We ran HSE06 on Sr-doped polar orthorhombic HfO2 (Pca2₁) with Sr on 9.38% of cation sites and charge-compensating vacancies on 4.69% of O sites (stress-free, one quasi-random Hf29Sr3O61 cell) (remark: not checked against measurements; the polar phase is strongly distorted; uncertain, as one strain is very soft) and found that its Hill bulk modulus, BH is 169 GPa and its isotropic aggregate shear modulus, (GV + GR)/2 is 40 GPa.
We ran PBEsol on polar orthorhombic (Pca21) Hf0.5Zr0.5O2 with C on 6.25% of the cation sites (stress-free, one quasi-random Hf15Zr15C2O64 cell) (remark: not checked against measurements) and found that its Hill bulk modulus, BH is 197 GPa and its isotropic aggregate shear modulus, (GV + GR)/2 is 93 GPa.
When Gd–Ce co-doped polar o-phase ZrO2 (Pca2_1) with Gd on 6.25% and Ce on 3.12% of cation sites, compensated by vacancies on 1.56% of O sites (stress-free, one quasi-random Zr29Gd2CeO63 cell) is calculated with r2SCAN (remark: not checked against measurements), the Hill bulk modulus, BH is 198 GPa and the isotropic aggregate shear modulus, (GV + GR)/2 is 94 GPa.
We ran r2SCAN+rVV10 on tetragonal P42/nmc Hf0.5Zr0.5O2 with Sc and Ta substituting 6.25% and 6.25% of the cations, respectively (stress-free, one quasi-random Hf14Zr14Sc2Ta2O64 cell) (remark: not checked against measurements) and found that its Hill bulk modulus, BH is 196 GPa and its isotropic aggregate shear modulus, (GV + GR)/2 is 60 GPa.